DFT results

At the DFT-LDA level, monoclinic BaSrCaPbSe4 (P2/m, No. 10) (remark: doubtful: it includes the strain energy of another functional's geometry) shows an alloy formation enthalpy from the P2/m parent compounds Sr2CaPbSe4 and Ba2CaPbSe4 of 15.93 meV/atom.